r²SCAN+D4 run on Sc4GeTe4 in P-3m1 finished: E_form = -1.30 eV atom⁻¹